Computed values

InPbSe in R-3m
functional: LDA
remark: doubtful: it relaxed to a cell whose proportions differ from the given one's by over 8%
density of states within about 0.2 eV of the Fermi level: 0.183 states/eV per atom